Computed values

compound	space group	theory	largest site-resolved magnetic moment [Bohr magnetons]	saturation magnetisation μ_0M_s [T]	absolute DOS spin polarization at EF [%]	E(lowest non-FM order) − E(FM) [meV per magnetic atom]
MnNb2N3	Cmcm	r2SCAN	3.83	0.00	0.00	-118